Computed values

HCOOH* → CHOH* + O* on Ru(0001) with 1.3 chd per nm², 1.59 nm² cell, chd: 1,3-cyclohexadiene
functional: harmonic transition-state theory on optB88-vdW//rev-vdW-DF2
remark: the same calculation in rev-vdW-DF2 missed its lab check on clean surfaces' barriers; the search may have missed a lower arrangement of the layer; any barrier to entering the layer is left out
log10 γ (reaction probability per gas-phase collision with the surface, no blocking by the layer, 300 °C): -3.1

the reaction CH3CH(CH3)OH* → CH3C(CH3)OH* + H* on Rh(111) precovered with 1.9 (MeCp) per nm², 1.57 nm² cell
functional: harmonic transition-state theory on r²SCAN+rVV10//rev-vdW-DF2
remark: the same calculation in rev-vdW-DF2 missed its lab check on clean surfaces' barriers; any barrier to entering the layer is left out; the slab's lower magnetic state isn't used; may be too fast, as any rise to the separated fragments isn't counted
log10 γ (reaction probability per gas-phase collision with the surface, no blocking by the layer, 300 °C): -2.0

elementary step HCOOH(ads) → CHOH(ads) + O(ads) on Mo(110) at a toluene precoverage of 1.1 nm⁻², slab area 1.75 × 10⁻¹⁴ cm² per cell
functional: harmonic transition-state theory on rev-vdW-DF2
remark: this method missed its lab check on clean surfaces' barriers; any barrier to entering the layer is left out
log10 γ (reaction probability per gas-phase collision with the surface, no blocking by the layer, 300 °C): 0.0

the reaction Ir(MeCp)(cod)* → Ir(cyclo[CCH2CH2CHCHCH2CH2CH])(MeCp)* + H* on Ir(211) precovered with 5.5 H per nm², 1.82 nm² cell, cod: 1,5-cyclooctadiene
functional: harmonic transition-state theory on rev-vdW-DF2
remark: this method missed its lab check on clean surfaces' barriers; the barrier may be far too high, as the path may not begin at the reactant's lowest pose; any barrier to entering the layer is left out; may be too fast, as any rise to the separated fragments isn't counted
log10 γ (reaction probability per gas-phase collision with the surface, no blocking by the layer, 300 °C): 0.0